Simulation summary

hybrid DFT (HSE06) predicts that neutral tellurium on the sulfur site in a sheet of In<sub>3</sub>Ga<sub>3</sub>STe<sub>5</sub> (60 atoms/cell) (remark: doubtful) has a VBM depth below vacuum of 5.59 eV.
MS-B86bl gives the (110) surface of GaAlBi2 (space group I-42d) (4.5 Å film) a VBM depth below vacuum of 4.47 eV.
DFT (PBEsol) predicts that a Bi<sub>2</sub>InS<sub>4</sub>I(010) slab (space group C2/m, no. 12) (slab thickness = 9.8 Å) has a VBM depth below vacuum of 5.68 eV.
r²SCAN+D3(BJ)-ATM gives the (100) surface of LiBaGaP2 (space group C2/m) (10.8 Å film) a VBM depth below vacuum of 3.35 eV.